When MnCoNiGe in F$\bar{4}$3m is calculated with r2SCAN, the formation energy is -0.29 eV per atom.
We ran r2SCAN on W$_2$FeNiB$_2$(120) in Pmn2$_1$ and found that its surface formation energy is 3.03 J/m².
When B8 MgTe is calculated with r2SCAN+rVV10, the Wulff-shape surface energy Σγ_hkl A$_{hkl}$/ΣA_hkl is 0.56 J/m² and the E$_{form}$ (5 nm NP) is -0.891 eV per atom.
We ran r2SCAN on TiTcSi(210) in Pnma and found that its work function is 4.68 eV.